Calculations on an O atom (bonded to 1 In, 1 Ga and 1 Zn; 2.97 Å from the defect) at an O vacancy holding one H (charge +1; as H on metal; the missing O was bonded to 1 In and 2 Zn; nearest metals In at 1.9 Å, Zn at 2.2 Å, Zn at 2.3 Å, Zn at 3.3 Å and In at 4.1 Å) in amorphous InGaZnO4 of low density (5.24 g/cm³) with HSE06 on r2SCAN geometries (remark: such values missed their lab check; a learned potential made the glass; includes a lasting rearrangement of the glass) yield a quadrupole coupling C_Q of ¹⁷O of -5.11 MHz.